Computed values

When a neutral vacant scandium site (next to 12 Sc) in InSc7 in Fm-3m, cubic (32-atom simulation cell, Sc-rich chemical potentials) is calculated with HSE06 (remark: doubtful: it includes the strain energy of another functional's geometry), the energy of formation is 2.38 eV.
When MoNb2(001) in I4/mmm, tetragonal (19.4 Å thin film) is calculated with PBEsol, the theoretical band gap is 0.00 eV.
When Ag substituting for Au (4-fold site) in La2IrAu3Al4 in C222 (1 in 9) is calculated with vdW-DF-C09, the electronic density of states near the Fermi level (within about 0.4 eV) is 0.585 states/eV per atom.
We ran r2SCAN on CaSe in P63/mmc and found that its cell volume per atom is 32.0 Å³/atom.
We ran PET-OMat-S (machine-learned potential) on the (100) surface of In2GaAs3 in Cmc21 (4.1 Å film) and found that its surface energy σ is 0.36 J m-2.
We ran r2SCAN on a neutral La vacancy (14-fold site) in La5Pd2Au in I4/mcm (32-atom cell, from the pure elements) and found that its energy of formation is 0.95 eV.
We ran SOGGA on SnPdCaGe in Cmc21, orthorhombic (remark: doubtful: it includes the strain energy of another functional's geometry) and found that its alloy formation enthalpy from the Cmcm parent compounds CaPdSn2 and CaPdGe2 is 14.99 meV per atom.
We ran LDA on Ni4Pd3IrSi8 in Cm, monoclinic and found that its electronic density of states near the Fermi level (within about 0.4 eV) is 0.300 states/eV per atom.
When the (0001) surface of Ir2CoAl4 in R-3m (6.6 Å film) is calculated with r2SCAN+rVV10, the surface energy σ is 1.88 J m-2.
We ran HISS on the (100) surface of WCrB in Immm (9.1 Å film) (remark: doubtful: it includes the strain energy of another functional's geometry) and found that its surface energy σ is 4.50 J m-2.
We ran PBEsol on Al2Au8Y(110) in C2/m, monoclinic (12.1 Å thin film) and found that its electronic density of states near the Fermi level (within about 0.2 eV) is 0.350 states/eV per atom.
We ran HSE06 on AgV4S8(001) in I-4m2, tetragonal (9.6 Å thin film) and found that its theoretical band gap is 0.00 eV.
We ran HSE06 on molybdenum replacing titanium in L12 Rh3Ti (on 1 of 8 sublattice sites) and found that its electronic density of states near the Fermi level (within about 0.4 eV) is 0.496 states/eV per atom.
We ran r2SCAN on iridium replacing cobalt (site 3 of 3) in PdCo in P3m1, trigonal (dopant: Ir, 16.7%) and found that its electronic density of states near the Fermi level (within about 0.4 eV) is 0.863 states/eV per atom, its spin polarization around the Fermi energy is -50.78 %, its total magnetic moment per cell is 12.48 μ_B and its highest spin magnetic moment among all atomic sites is 2.196 μ_B.
We ran HSE06 on Ga substituting for In in Mg6RhIn2 in P31m (1 in 12) and found that its substitutional energy is 0.01 eV.
When Sn2S3 (orthorhombic, Pnma) is measured, the formation enthalpy is -263.6 kJ/mol (298 K). We ran LDA on Sn2S3 in P21/m, monoclinic (remark: doubtful: it includes the strain energy of another functional's geometry) and found that its heat of formation is -0.49 eV/atom.